RPBE predicts that Mg substituting for Al at the Σ3 (111)[1$\bar{1}$0] symmetric tilt grain boundary in NiAl with the CsCl structure (solute coverage of one atom per 0.57 nm²) (remark: not checked against measurements) has a segregation energy from a substitutional site in bulk NiAl (negative if bound) (most stable site) of -0.31 eV.

r2SCAN meta-GGA predicts that a Zn atom (bonded to 3 O; to 4 O without the defect; 2.57 Å from the defect) at an O vacancy holding two H (charge +2; as one H on metal and a hydroxyl; the missing O was bonded to 2 Ga and 1 Zn; nearest metals Ga at 1.8 Å, Ga at 1.9 Å, Zn at 2.6 Å, Zn at 3.2 Å and Ga at 3.4 Å) in amorphous In-Ga-Zn-O (In:Ga:Zn = 1:3:6) (remark: such values missed their lab check; a learned potential made the glass) has a quadrupole coupling C_Q of ⁶⁷Zn of 56.2 MHz and a field-gradient asymmetry η of 0.35.

HISS predicts that an N dangling bond (backed by three Si) with S in place of the N near the interface of Si3N4 on Si(111) (5.1 Å into the a-Si$_{3}$N$_{4}$ from interface 1) (remark: one site in one model; shallow levels aren't counted) has a stable charge across the gap of Si of 0.00 e.

LC-ωPBE-D3(BJ)/SMD//B3LYP-D4 gives aqueous Si-N scission with H$_{2}$PO$_{4}$⁻ as the etching species (Si(CH$_{3}$)(OH)$_{2}$-NHSiH$_{3}$ cluster for SiCN) (3 extra explicit H2O, [etchant] = 1 M, associative pathway) (remark: this method missed its lab check; ωB97M-V's Si-N barriers are far below those from measured etch rates) a Gibbs energy barrier at 25 °C (largest rise from the reactants or any minimum reached first) of 65.3 kJ/mol and a log10 of the Eyring rate per bond in s⁻¹ (25 °C, 1 mol/L of etchant) of 1.4.

r2SCAN-D4/SMD//B3LYP-D4 predicts that the Si–N bond-breaking reaction of the SiCN model cluster Si(CH$_{3}$)$_{3}$-NHSiH$_{3}$ with HF and H$_{3}$PO$_{4}$ in water (adduct-free direct pathway, 1 M etchant as a preformed complex, 3 added explicit waters) (remark: this method missed its lab check) has a Gibbs energy of the reactant complex relative to the separated reactants (25 °C) of 0.4 kJ/mol, a Gibbs energy of the transition state relative to the separated reactants (Si-F forms, Si-N breaks and H transfer, 25 °C) of 32.6 kJ/mol and a Gibbs energy of the product complex relative to the separated reactants (25 °C) of -51.2 kJ/mol.

r2SCAN meta-GGA predicts that the V_Au–Br complex in Au-Al compound AuAl$_{2}$ [Fm$\bar{3}$m, No. 225] (bromine with 8 Al in its first coordination shell) has a Bader charge of Br of -1.05 e and a Bader volume of Br of 30.4 Å³.

HSE06 on r2SCAN geometries predicts that an O atom (bonded to 3 In and 1 Zn at 2.13 to 2.27 Å) in amorphous In-Ga-Zn-O (In:Ga:Zn = 10:1:1) (quenched structure 6, no defects) (remark: such values missed their lab check; a learned potential made the glass) has a quadrupole coupling C_Q of ¹⁷O of 3.04 MHz.

r2SCAN+rVV10 predicts that the band of the C-H stretch of CH bonded to two C and Co (5 modes per cell) at the reacting site after the step CoCp(CO)2 → Co(C5H5)(CO)* + CO* on bare Rh(111) surface (1.0 nm² per periodic cell) (remark: not checked against measurements; the product may have lower forms) has an infrared intensity (per cell, field normal to the surface) of 0.4 km/mol.